DFT results

Formula	Symmetry	Case	Theory	Remark	Diffusion activation energy Q of Pt in the c direction at 300 °C (net atomic transport, not tracer) [eV]	log₁₀ of the c-axis Pt diffusivity for net mass transport (not the tracer diffusivity) in cm²/s at 100 °C	log₁₀ of the c-axis Pt diffusivity for net mass transport (not the tracer diffusivity) in cm²/s at 300 °C	log₁₀ of the c-axis Pt diffusivity for net mass transport (not the tracer diffusivity) in cm²/s at 400 °C	c-axis diffusion prefactor D0 for net mass transport of Pt (non-tracer) [cm²/s]	c-axis diffusion activation volume of Pt for net transport, not tracer diffusion [atomic volumes]
Pt₂Al₃	P-3m1, No. 164	off-stoichiometric, +0.2 at.% Al	r2SCAN + transition-state theory with r2SCAN vibrations	this method missed its lab check on diffusion in compounds; a lower path may exist	3.60	-50.2	-33.3	-28.6	0.02	1.15